Computed values

CaZn2In (No. 123) by GGA-PBEsol → bulk resistivity × MFP, basal plane 9.319 10⁻¹⁶ Ω m², out-of-plane (c-axis) ρλ product 6.921 10⁻¹⁶ Ω m², Voigt-Reuss-Hill Poisson ratio ν_VRH 0.262, aggregate compressional wave velocity VP 3.862 km s⁻¹, polycrystalline shear wave velocity 2.194 km s⁻¹, ΘD (elastic) 264.0 K